compound; space group; case; functional; theoretical band-gap energy [eV]
MoTaSi; P6̄2m; -; HISS; 0.00
GaScN₂; R3m; -; HSE06 hybrid DFT; 3.30
cubic perovskite caesium calcium bromide; -; -0.5% uniaxial deformation along [001]; PBE0; 6.41
TaSc₂Mg; Cmmm; -; HSE06 hybrid DFT; 0.00
AlInMgO₄; R3m; -1% uniaxial deformation along [0001]; HSE06 hybrid DFT; 4.35
Rb₂AsCl₅; I4mm; in the unit cell of Rb₂AsBr₅; DFT-LDA; 2.98
Na₂GeBr₂Cl₂; Cmmm; -; r2SCAN meta-GGA; 3.15
AuRb₂Cs₂IBr₂; Cmmm; -; PBE0; 4.69